LaSn in Cmcm by GGA-PBEsol -> calculated VBM–CBM gap 0.0 eV
AsB4PSb2 in Amm2, biaxially strained by +1.5% in the (010) plane, cell otherwise fixed by B3LYP -> calculated VBM–CBM gap 2.0 eV